Simulation summary

Compound	Symmetry	Case	Theory	CBM depth below vacuum [eV]	experimental value
zinc-blende GaAs	-	(110) face, film thickness 16.0 Å	LDA	4.3	electron affinity 4.07 eV (single crystal, (110) face, photoelectric threshold minus gap)
In<sub>3</sub>PAs<sub>2</sub>	P3m1, #156	(11-20) face, film thickness 4.3 Å	PBE	3.6	-